Simulation summary

| compound | case | method | remark | result |
|---|---|---|---|---|
| I-terminated Ge(100)-(2×1), one I per dimer atom | etch step (*Ge)2(*GeI)GeI + Br(g) → (*Ge)2GeIBr + *GeI• (Br• breaking the Ge-Ge dimer bond), 1.28 nm² slab cell | HSE06-D3(BJ)//r²SCAN+rVV10 | not checked against measurements; its electronic state is in doubt; the radical is already chemically bound; without the halogen atom's spin-orbit coupling | pre-reaction adsorption energy, negative for a bound state -0.56 eV |
| hydroxylated (111) surface of bixbyite-type In2O3, bearing 3.4 bridging OH groups per square nanometre | reaction O-SnMe(NMe2)2* + H2O → O-SnMe(NMe2)(OH)* + HNMe2 (co-reactant's ligand exchange; following O-H* + SnMe(NMe2)3 → O-SnMe(NMe2)2* + HNMe2; the grafted Sn is bonded to one O of the surface), in-plane supercell area 1.78 nm² | RPBE//r²SCAN+rVV10 | not checked against measurements | adsorption energy prior to reaction, negative for binding -0.20 eV; net reaction energy including product desorption, from separated reactants to separated products -0.61 eV; E(adsorbed products) − E(separated reactants), before desorption -0.23 eV; ΔE_des of the gaseous product -0.38 eV |
| α-quartz SiO2(0001) surface with a coverage of 9.7 F per nm² | etch step (*O)2SiF2 + Cl2(g) → (*O)SiClF2 + *OCl (Cl2 breaking the Si-O back bond), 1.44 nm² slab cell | RPBE//r²SCAN+rVV10 | not checked against measurements | pre-reaction adsorption energy, negative for a bound state 0.14 eV; reaction energy from the separated reactants to the product 2.60 eV; ΔE_rxn (separated reactants → product, most favourable site found) 2.71 eV |
| fluorinated bixbyite Y2O3(111), F areal density 3.1 × 10¹⁴ cm⁻² | ligand transfer F* + SiHCl(CH3)2 → Cl* + SiHF(CH3)2, which hands Cl to a top Y atom (originally bonded to 3 O and 3 F), 1.94 nm² slab cell | r²SCAN+rVV10 | not checked against measurements; the reagent may bind far more strongly at the surface's O | pre-reaction adsorption energy, negative for a bound state -0.66 eV |
| diamond (110) (H-terminated apart from the reacting site) | reaction H(g) + CH3* → CH2* + H2(g) (abstraction by a radical) at a surface C atom, H bonded to a neighbouring C, A = 1.07 nm² per cell | rev-vdW-DF2//r²SCAN+rVV10 | not checked against measurements | adsorption energy prior to reaction, negative for binding -0.21 eV; net reaction energy including product desorption, from separated reactants to separated products -0.63 eV; E(adsorbed products) − E(separated reactants), before desorption -0.69 eV; ΔE_des of the gaseous product 0.06 eV |
| chlorine-terminated silicon (111) with one Si-Cl bond per top-layer atom | etch step (*Si)3SiCl + H2O(g) → (*Si)3Si(OH) + HCl(g) (H2O replacing Cl), A_cell = 1.15 nm² | HSE06-D3(BJ)//r²SCAN+rVV10 | not checked against measurements | pre-reaction adsorption energy (negative = favorable) -0.11 eV; reaction energy ΔE_r (free reactants → free products) 0.21 eV; reaction energy ΔE_r (free reactants to adsorbed products, desorption excluded) -0.06 eV; E_des of the gaseous product 0.27 eV |
| 4H-SiC(0001):H (1 H per top Si) | etch step (*C)SiF3 + HF(g) → *CH + SiF4(g) (HF breaking the last Si-C back bond; once the site has reacted with 2 HF), A_cell = 0.98 nm² | rev-vdW-DF2//r²SCAN+rVV10 | not checked against measurements; on the hexagonally stacked one of this polytype's two terraces | pre-reaction adsorption energy (negative = favorable) -0.20 eV |
| Si0.5Ge0.5(100)(2×1) with two Cl per dimer (one on each atom) | etch step (*Ge)2GeCl2 + HCl(g) → (*Ge)GeCl3 + *GeH (HCl breaking the Ge-Ge back bond; once the site has reacted with 1 HCl), Ge site with initial bond lengths Ge–Cl 2.17 and 2.18 Å, Ge–Ge 2.45 and 2.46 Å, cleavage of the 2.46 Å bond, 1.22 nm² surface cell | r²SCAN+rVV10 | not checked against measurements; includes the strain of a crowded layer; one random arrangement of the alloy | pre-reaction adsorption energy (negative = favorable) -0.20 eV; reaction energy from separated reactants to product -0.24 eV |
| pristine Ag(111) surface | etch step CCl4(g) → CCl3 (on 1 Ag) + Cl (on 3 Ag) (CCl4 breaking its C-Cl bond), 1.15 nm² slab cell | RPBE//r²SCAN+rVV10 | not checked against measurements | pre-reaction adsorption energy, negative for a bound state 0.41 eV; reaction energy from the separated reactants to the product -0.07 eV |
| (100)-oriented NiO with a clean surface | etch step SF6(g) → 2 F (each on 1 Ni) + SF4 (on 1 Ni), where the SF4 is held only through its F, with no bond from its S to the surface (SF6 breaking its S-F bond), 1.38 nm² slab cell | HSE06-D3(BJ)//r²SCAN+rVV10 | not checked against measurements; its electronic state is in doubt; no Hubbard U | pre-reaction adsorption energy, negative for a bound state -0.28 eV; reaction energy from the separated reactants to the product 1.03 eV |
| hydroxylated α-Al2O3(0001), with 15.3 bridging OH per nm² | reaction O-H* + Ti(OEt)4 → O-Ti(OEt)3* + EtOH (first ligand exchange), 1.37 nm² cell | r²SCAN+rVV10 | not checked against measurements | adsorption energy prior to reaction (negative values indicate binding) -1.65 eV; reaction energy after byproduct desorption, relative to the separated reactants -0.93 eV; reaction energy ΔE at the best site sampled, with reactants and products at infinite separation -1.25 eV; energy of reaction with all products still adsorbed, relative to the isolated reactants -1.86 eV; energy required to desorb the gaseous product 0.94 eV |
| β-Si3N4(0001) terminated with 6.0 NH2 and 6.0 NH groups per nm² | reaction Al-N-H* + SiH2Cl2 → Al-N-SiH2Cl* + HCl (next cycle's ligand exchange; following N-H* + AlMe3 → N-AlMe2* + CH4 and then N-AlMe2* + NH3 → N-AlMe(NH2)* + CH4 and then N-AlMe(NH2)* + NH3 → N-Al(NH2)2* + CH4; the grafted Al is bonded to one N and two NH2 of the surface), A_cell = 1.50 nm² | r²SCAN+rVV10 | not checked against measurements | adsorption energy prior to reaction (negative values indicate binding) -1.37 eV; reaction energy after byproduct desorption, relative to the separated reactants -0.12 eV; energy of reaction with all products still adsorbed, relative to the isolated reactants -0.95 eV; energy required to desorb the gaseous product 0.83 eV |
| GaN(10-10) surface with one NH2 bonded to each topmost Ga atom and one H to each topmost N atom | reaction N-H* + Ti(NMe2)4 → N-Ti(NMe2)3* + HNMe2 (first ligand exchange), A_cell = 0.99 nm² | HSE06-D3(BJ)//r²SCAN+rVV10 | not checked against measurements | adsorption energy prior to reaction (negative values indicate binding) -0.90 eV; reaction energy after byproduct desorption, relative to the separated reactants -0.67 eV; energy of reaction with all products still adsorbed, relative to the isolated reactants -0.37 eV |
| fluorinated m-ZrO2(-111) with 18.0 F/nm² | ligand transfer F* + AlCl(CH3)2 → CH3* + AlFCl(CH3), which hands CH3 to a top Zr atom (originally bonded to 5 F and 3 O; already with 1 CH3 in place of as many F), 1.33 nm² slab cell | ωB97M-V//r²SCAN+rVV10 | not checked against measurements; the starting surface has a lower form; the surface is metastable, as it has a lower form | pre-reaction adsorption energy, negative for a bound state -1.54 eV; reaction energy ΔE = E(separated products) − E(separated reactants) 0.77 eV |
| amorphous HfO2 at zero adsorbate coverage | ligand transfer O* + BBr3 → O-BBr2* + Br*, which hands Br to a top Hf atom (originally bonded to 5 O), 1.19 nm² slab cell | HSE06-D3(BJ)//r²SCAN+rVV10 | not checked against measurements; one patch of a glass that a learned potential made | pre-reaction adsorption energy, negative for a bound state -2.74 eV; reaction energy from the separated reactants to the product -3.83 eV |
| LiF(100) | ligand transfer F* + AlCl3 → Cl* + AlFCl2, which hands Cl to a top Li atom (originally bonded to 5 F), 1.18 nm² slab cell | rev-vdW-DF2//r²SCAN+rVV10 | not checked against measurements | pre-reaction adsorption energy, negative for a bound state -1.60 eV; reaction energy ΔE = E(separated products) − E(separated reactants) 0.12 eV; energy of the adsorbed products relative to the separated reactants, before desorption -1.38 eV; energy change on desorption of the gaseous product 1.50 eV |
| a-Si2N2O with coverages of 1.7 nm⁻² for NH2, 3.4 nm⁻² for OH and 3.4 nm⁻² for NH | etch step (*O)Si(OH)3 + H2O(g) → *OH + Si(OH)4(g) (H2O breaking the last Si-O back bond; once the site has reacted with 2 H2O), Si site, reactant r(Si-O) = 1.62, 1.63, 1.63, 1.68 Å, rupture of the 1.68 Å bond, A_cell = 1.18 nm² | r²SCAN+rVV10 | not checked against measurements; one patch of a glass that a learned potential made; one site of one small amorphous model; the surface is metastable, as it has a lower form | pre-reaction adsorption energy (negative = favorable) -0.66 eV |
| otherwise clean AlN(11-20) surface | reaction H2(g) + C2H5* → H* + C2H6(g) (exchange with a surface group; the molecule's H atom bonds to the surface group's C atom, and the rest of the molecule stays on the surface) at a surface Al atom, hydrogen attached to an adjacent nitrogen atom, in-plane cell area 1.07 nm² | RPBE//r²SCAN+rVV10 | not checked against measurements | adsorption energy prior to reaction (negative values indicate binding) 0.02 eV; reaction energy after byproduct desorption, relative to the separated reactants -0.60 eV |
| YF3(010) | ligand transfer F* + Sn(acac)2 → acac* + SnF(acac), which hands acac to a top Y atom (originally bonded to 8 F), 1.66 nm² cell | rev-vdW-DF2//r²SCAN+rVV10 | not checked against measurements | pre-reaction adsorption energy, negative for a bound state -0.90 eV; reaction energy ΔE = E(separated products) − E(separated reactants) -0.04 eV; energy of the adsorbed products relative to the separated reactants, before desorption -1.15 eV; energy change on desorption of the gaseous product 1.11 eV; ΔE_rxn (separated reactants → separated products, lowest-energy surface configuration found) -0.24 eV |
| (110)-oriented InP with a clean surface | etch step *In + *PH2 + HBr(g) → *In-Br + PH3(g) (HBr turning PH2 into PH3; once the site has reacted with 2 HBr), 1.47 nm² slab cell | ωB97M-V//r²SCAN+rVV10 | not checked against measurements; the reference surface relaxed to a lower form | pre-reaction adsorption energy, negative for a bound state -0.36 eV; reaction energy ΔE = E(separated products) − E(separated reactants) -0.72 eV; energy of the adsorbed products relative to the separated reactants, before desorption -1.93 eV |
| bare GaAs(111)A-(2×2) | reaction PH3(g) → PH2* + H* (dissociative adsorption; PH2 goes to the Ga atom and H to the As atom) at two bonded surface atoms (bare Ga and bare As), in-plane supercell area 1.66 nm² | r²SCAN+rVV10 | not checked against measurements | adsorption energy prior to reaction, negative for binding -0.54 eV; reaction energy relative to the separated reactants -0.32 eV |
| clean AlAs(110) | reaction H2S(g) → SH* + H* (dissociative adsorption; SH goes to the Al atom and H to the As atom) at two bonded surface atoms (bare Al and bare As), 1.36 nm² cell | RPBE//r²SCAN+rVV10 | not checked against measurements | adsorption energy prior to reaction (negative values indicate binding) -0.49 eV; reaction energy relative to the separated reactants -0.70 eV |
| bare wz-ZnO(10-10) | ligand transfer O* + TaF5 → O-TaF4* + F*, which hands F to a top Zn atom (originally bonded to 3 O), 1.34 nm² slab cell | HSE06-D3(BJ)//r²SCAN+rVV10 | not checked against measurements | pre-reaction adsorption energy, negative for a bound state -3.02 eV; reaction energy from the separated reactants to the product -2.08 eV; ΔE_rxn (separated reactants → product, most favourable site found) -2.58 eV |
| MgO(100) surface without adsorbates | reaction ZnEt2 → ZnEt* + Et* (dissociative adsorption), in-plane supercell area 1.41 nm² | HSE06-D3(BJ)//r²SCAN+rVV10 | not checked against measurements | adsorption energy prior to reaction, negative for binding -1.18 eV |